Within MACE-MPA-0 (machine-learned potential), Li3GaAs2Mo2O14 (P-1) (remark: without LO-TO splitting) is found to have a highest zone-center phonon frequency of 899 cm-1.
the nickel mercury silicide Ni2HgSi (P4/mmm) (pressure: 4 GPa) was studied in PET-OMat-S (machine-learned potential) (remark: without LO-TO splitting), where its highest zone-center phonon frequency equals 331 cm-1.
Within DFT-LDA, ordered Cd0.5Zn0.5Se (R3m) (remark: without LO-TO splitting) is found to have a highest zone-center phonon frequency of 219 cm-1.
Within GFN1-xTB (tight binding), ordered Ga0.5Al0.5P (P3m1) (remark: without LO-TO splitting) is found to have a highest zone-center phonon frequency of 369 cm-1.
A nanosheet of WSSe (under an in-plane biaxial strain of -0.8%) was studied in DFT (r2SCAN) (remark: without LO-TO splitting), where its highest zone-center phonon frequency equals 422 cm-1.
B2 RuAl (Pm-3m) (-2% biaxial strain in the (001) plane) was studied in DFT (PBEsol) (remark: without LO-TO splitting), where its highest zone-center phonon frequency equals 341 cm-1.
Within PET-OMat-S (machine-learned potential), CoFeB (Ima2) (remark: without LO-TO splitting) is found to have a highest zone-center phonon frequency of 532 cm-1.
Within PET-OMAD-S (machine-learned potential), a nanosheet of tungsten telluride WTe2 (under an in-plane biaxial strain of -0.5%) (remark: without LO-TO splitting) is found to have a highest zone-center phonon frequency of 246 cm-1.